{"formula": "interstitial oxygen in low-density amorphous InGaZnO4 (4.75 g/cm³)", "case": "at a site where it rests at charge 0 as a peroxide ion, with O bonded to Ga at 1.90 Å, In at 2.28 Å, and O bonded to Zn at 2.15 Å, In at 2.25 Å, In at 2.26 Å, Fermi level at the conduction band minimum, against ½O2", "xc": "HSE06", "remark": "a learned potential made the glass; not checked against measurements, and a related check on crystals missed; one site in one model; includes a lasting rearrangement of the glass", "E_f (q = -2) [eV]": -1.36}
{"formula": "Sn occupying Cu sites at the (211) twin boundary of θ-CuAl2", "case": "substituting for Cu 3.1 Å from the boundary plane, one solute atom per 0.74 nm²", "xc": "r2SCAN", "remark": "not checked against measurements; a lower, rearranged form isn't counted", "bulk-to-segregation-site energy difference for the solute, substitutional in bulk CuAl2 as reference (negative = exothermic segregation) [eV]": 0.50}
{"formula": "sinoite (disilicon dinitride oxide)", "case": "antimony-on-silicon substitution", "xc": "HSE06", "distance between Sb and its nearest neighbor O in the +1 charge state [angstrom]": 1.86, "off-centre displacement of the Sb atom at charge +1 [angstrom]": 0.08, "distance between Sb and its nearest neighbor O in the 0 charge state [angstrom]": 1.98, "off-centre displacement of the Sb atom at charge 0 [angstrom]": 0.38, "distance between Sb and its nearest neighbor N in the -1 charge state [angstrom]": 2.04, "off-centre displacement of the Sb atom at charge -1 [angstrom]": 0.57}
{"formula": "free pair of neutral phosphorus and titanium atoms", "case": "lowest electronic state found, head-on collision, by centre-of-mass energy", "xc": "scalar-relativistic CCSD(T)", "remark": "not checked against measurements; less sure, as one determinant describes the pair poorly", "r_min(E = 1 eV) [angstrom]": 1.663, "r_min(E = 3 eV) [angstrom]": 1.583}
{"formula": "Ga-doped anatase TiO2 (3 Ga substituting for Ti and 1 interstitial Ga per 16 formula units)", "case": "lowest arrangement found, stress-free, space group P1, the ideal anatase cell's axes a ≤ b", "xc": "PBEsol", "remark": "not checked against measurements; the cell is polar, so this may be a frozen ferroelectric's response; includes local shifts around the defects", "ionic contribution to the polarization based on formal charges [μC/cm2]": 7.6}
{"formula": "gas-phase dissociative ionization e⁻ + MoCl4(OiPr) → MoCl3(OiPr)⁺ + Cl + 2 e⁻", "xc": "ωB97M-V//ωB97X-D3(BJ)", "remark": "not checked against measurements", "0 K thermochemical limit for the reaction [eV]": 10.27}
{"formula": "Ti_4 cluster adsorbed on Ir(111)", "case": "lowest flat-lying form", "xc": "r2SCAN+rVV10", "shortest intracluster Ti–Ti distance [angstrom]": 3.11, "shortest bond length to surface Ir [angstrom]": 2.31, "total Bader charge of the cluster [e]": 4.50, "sum of the Hirshfeld spin moments of the cluster atoms [Bohr magnetons]": 0.5, "adhesion energy relative to the free cluster frozen in its supported geometry (positive = bound) [eV]": 19.81}
{"formula": "the gas-phase dissociation InCl(OEt) → In(OEt) + Cl", "xc": "ωB97M-V//ωB97X-D3(BJ)", "remark": "not checked against measurements", "bond dissociation energy at 0 K [eV]": 2.04}
{"formula": "dissociation of Al(CH3CH(CH2)CH3)2(Me-amd)* into Al(CH3CH(CH2)CH3)2* and Me-amd* on Al/Rh-terminated RhAl(110)", "case": "Me-amd: N,N'-dimethylacetamidinate", "xc": "rev-vdW-DF2", "remark": "this method missed its lab check", "E_TS − E_IS, with the adsorbed reactant as initial state [eV]": 0.18, "saddle-point energy with respect to the gaseous reactant [eV]": -1.84}
{"formula": "SiCl2CH3 on Si/Ti-terminated Ti5Si3(0001)", "xc": "rev-vdW-DF2", "remark": "the program warned about an electronic state", "net QTAIM charge on the adsorbate [e]": -0.82, "work function change upon adsorption at one adsorbate per 1.44 nm² [eV]": -0.15, "largest harmonic frequency of the adsorbed species [cm⁻¹]": 3041}
{"formula": "cubic boron arsenide", "case": "aluminum at an interstitial site, charge +1, no free-carrier scattering, 1e20 defects/cm³", "xc": "HSE06 (partly with r2SCAN force constants) + T-matrix and Boltzmann transport", "remark": "the same calculation in r2SCAN missed its lab check on dopants that give free carriers; rough, as its electronic state depends on the k-points; the force constants are rough", "mean inverse phonon lifetime at 1.5 THz from defect-induced force-constant changes alone [ns⁻¹]": 0.39, "mean inverse phonon lifetime at 2 THz from defect-induced force-constant changes alone [ns⁻¹]": 1.4, "mean inverse phonon lifetime at 3 THz from defect-induced force-constant changes alone [ns⁻¹]": 9.6, "mean inverse phonon lifetime at 4 THz from defect-induced force-constant changes alone [ns⁻¹]": 55, "mean inverse phonon lifetime at 6 THz from defect-induced force-constant changes alone [ns⁻¹]": 99, "mean inverse phonon lifetime at 8 THz from defect-induced force-constant changes alone [ns⁻¹]": 100}
{"formula": "amorphous oxide of In and Zn in the atomic ratio 1:1", "case": "O atom (bonded to 2 In and 2 Zn; 3.08 Å from the defect) at an O vacancy (charge 0; the missing O was bonded to 2 In and 1 Zn; nearest metals In at 1.7 Å, Zn at 1.7 Å, In at 1.8 Å, Zn at 3.4 Å and Zn at 3.5 Å)", "xc": "HSE06 on r2SCAN geometries", "remark": "such values missed their lab check; a learned potential made the glass", "¹⁷O NMR quadrupolar coupling parameter C_Q [MHz]": -2.92}
{"formula": "free pair of neutral phosphorus and zirconium atoms", "case": "lowest electronic state found, relative to the separate atoms", "xc": "scalar-relativistic LDA", "remark": "not checked against measurements", "interaction energy at a separation of 0.2 Å [eV]": 10970.9, "interaction energy at a separation of 0.25 Å [eV]": 6718.6, "interaction energy at a separation of 0.3 Å [eV]": 4380.3, "interaction energy at a separation of 0.35 Å [eV]": 3022.9, "interaction energy at a separation of 0.4 Å [eV]": 2179.3, "interaction energy at a separation of 0.45 Å [eV]": 1588.1}
{"formula": "the aqueous cleavage of the Si-O bond of Si(OH)3-OB(OH)2 (a cluster model of borosilicate glass) by water", "case": "3 further explicit waters, in pure water, associative path", "xc": "PBE0-D3(BJ)/SMD//B3LYP-D4", "remark": "this method missed its lab check; in ωB97M-V/SMD it lies below a neighboring minimum, so is no barrier from that side", "first transition-state free energy referenced to the reactants at infinite separation (silicon–oxygen bond formation, 25 °C) [kJ/mol]": 48.2, "G(TS3, Si-O breaking + H transfer) − G(separated reactants) at 25 °C [kJ/mol]": 67.3}
{"formula": "bare α-Al2O3(0001)", "case": "O atom (bonded to H and C, and to Al of the surface) of intact adsorbed MeOH, coverage 0.73 per nm²", "xc": "HSE06 ΔSCF on r2SCAN+rVV10 geometries", "remark": "not checked against measurements", "O 1s core-level shift (CLS) with respect to O bonded to H and C in gas-phase MeOH [eV]": 1.22}
{"formula": "free pair of neutral fluorine and platinum atoms", "case": "lowest electronic state found, relative to the separate atoms", "xc": "scalar-relativistic ωB97M-V", "remark": "not checked against measurements; lacks spin-orbit coupling, which matters here", "interaction energy at a separation of 0.8 Å [eV]": 186.0, "interaction energy at a separation of 0.9 Å [eV]": 111.1, "interaction energy at a separation of 1 Å [eV]": 66.14, "interaction energy at a separation of 1.1 Å [eV]": 38.17, "interaction energy at a separation of 1.2 Å [eV]": 20.73, "interaction energy at a separation of 1.3 Å [eV]": 10.06}
{"formula": "Hf(NEt2)4 adsorbed on bare Cu(111)", "case": "coverage 0.67 per nm², intact", "xc": "r2SCAN+rVV10", "net atoms-in-molecules (Bader) charge on the adsorbate [e]": 0.01, "Φ(with adsorbate) − Φ(without adsorbate) [eV]": -0.94}
{"formula": "As dangling bond with one As, one Ga and one In back-bond near the Al2O3/As-terminated In0.5Ga0.5As(001) interface", "case": "1.4 Å into the In0.5Ga0.5As from interface 2, the lower As-terminated (001) face of In0.5Ga0.5As against Al2O3, total charge 0, reaction: among the atoms of As• + HF, a step that breaks As-H and forms As-H", "xc": "HISS", "remark": "one path at one site in one model; a more direct path may be much lower; the dangling bond's spin starts on another atom; more than one step, with one saddle converged; not checked against measurements", "energy of the transition state with respect to the neutral dangling bond plus free HF [eV]": 0.95}
{"formula": "amorphous oxide of In and Ga in the atomic ratio 1:5", "case": "Ga atom (with a share of the trapped electrons; neighbours O at 1.92, 1.96, 2.03 and 2.18 Å; nearest metal Ga at 2.48 Å; 4.47 Å from the defect) at interstitial H (charge -1; as a hydroxyl; nearest metals Ga at 2.4 Å, Ga at 2.4 Å, In at 2.5 Å, In at 2.6 Å and Ga at 3.0 Å)", "xc": "HSE06 on r2SCAN geometries", "remark": "such values missed their lab check; a learned potential made the glass; metals trap two of the electrons, and in HSE06 such forms are almost never as stable as charge +1", "⁷¹Ga C_Q [MHz]": -25.3, "asymmetry η_Q of the quadrupole coupling tensor": 0.80}
{"formula": "NbH* → Nb* + H* on Si-terminated NbSi2(10-12)", "xc": "RPBE//rev-vdW-DF2", "remark": "this method puts whole depositions too far uphill; the surface itself rearranges", "reaction energy with each species adsorbed separately [eV]": -0.18}
{"formula": "asymmetric Σ3 (22-1)/(001) tilt boundary about [1-10] in rock-salt-structured TiN", "xc": "r2SCAN", "remark": "not checked against measurements", "work of separation (W_sep) [J/m²]": 2.31}
{"formula": "one Ni dopant at a first-layer Ru lattice site of the Ru(10-10) slab", "xc": "rev-vdW-DF2", "remark": "this method missed its lab check on pure metals", "E_sub (Ni replacing Ru, vs. solid Ru and FM solid Ni) [eV]": -0.36, "energy change on moving the impurity to this site from an equivalent site 4.6 Å below the surface [eV]": -0.68}
{"formula": "Si3Ge (P-4m2) with In on 4.17% of the Si sites (1.5×10²¹ cm⁻³)", "case": "ordered alloy, periodic array of neutral dopants, site beside 2 Si and 2 Ge, at the undoped r2SCAN lattice, site symmetry mm2, no spin-orbit coupling", "xc": "TASK on r2SCAN geometries", "remark": "the same calculation in HSE06 missed its lab check; another form is close in energy, and other methods may prefer it", "computed energy gap change of the dopant-free host with an equal number of holes in a homogeneous neutralizing background [eV]": 0.034, "m*_h,opt of the undoped host at matched carrier density with jellium compensation [m0]": 0.345, "bare plasma frequency ω_p of the pristine host at equal hole density in a uniform neutralising background [eV]": 2.45}
{"formula": "amorphous HfOF2", "case": "reaction Hf* + 4 F* + 2 CH4(g) → Hf vacancy + HfF2(CH3)2(g) + 2 HF(g) at a top Hf atom (originally bonded to 6 F), 1.39 nm² cell", "xc": "HSE06-D3(BJ)//r2SCAN+rVV10", "remark": "r2SCAN+rVV10 missed its lab check on which materials etch; one site of one small amorphous model", "total reaction energy per atom removed [eV]": 6.99}